DFT results

| Formula | Symmetry | Functional | Average distance from Ba to its 10 nearest neighbors [angstrom] |
|---|---|---|---|
| Sr3BaH4N4 | Imm2 | r²SCAN | 2.780 |